DFT results

Formula, System, Method, Remark, ⁹¹Zr quadrupole coupling constant C_Q [MHz], Voronoi spin population of the atom [electrons]
m-ZrO2, "(H_i + Ca_Zr) complex, charge 0, spin 1/2, about C1 symmetry, nucleus: Zr with 7 O at 2.09 to 2.17 Å, 2.09 Å from the atom with the most spin", PBEsol on HSE06 geometries, this charge is never the stable one, -35.8, -0.014